First-principles data

* pristine TiN(100), one impact of a neutral 25 eV H atom, normal incidence, impact line 1.08 Å from a top N atom and 1.12 Å from a Ti atom 0.2 Å below the top, slab at 0 K, at peak force on the projectile: RPBE on r²SCAN geometries (remark: not checked against measurements; one trajectory, not a mean; leaves out the loss to the electrons, which may be larger) potential energy (relative to the slab at rest and the projectile far away) 19.74 eV
* unsupported (001) nanosheet comprising 6 cationic layers of t-ZrO₂ (P42/nmc), hkl for a 3.6 × 3.6 × 5.2 Å cell, 1 O_ads (peroxo) per 26 Å² cell per side: HSE06 on r²SCAN+rVV10 geometries (remark: not checked against measurements; the bare film is only metastable) energy change from the bare film (per O added as a peroxide, taking up O2, negative if favorable) 0.206 eV, change in ionisation energy from the bare film (from the bulk band edge, mean of both faces) 0.09 eV
* diamond cubic Si (Fd-3m), Au on Si's site next to interstitial vanadium (V, which isn't a vacancy), charge -1, spin 3/2, about C3v symmetry, nucleus: Si with 4 Si at 2.35 to 2.36 Å, 6.09 Å from the atom with the most spin, mean of 6 alike: r²SCAN on HSE06 geometries (remark: sensitive to the k-mesh; the isotropic part lacks core polarization) isotropic ²⁹Si hyperfine coupling a 3.57 MHz, axial ²⁹Si hyperfine coupling b (A∥ = a + 2b) 0.42 MHz
* HfCp(NMe2)3 adsorbed on bare Ni(111), coverage 1.20 per nm², intact: r²SCAN+rVV10 (remark: partly dissociated, with a bond stretched by over 18%) deformation energy of the surface 0.55 eV, deformation energy of the adsorbate 5.18 eV, interaction energy of the deformed adsorbate and surface -8.46 eV, nonlocal dispersion term of the adsorption energy -1.53 eV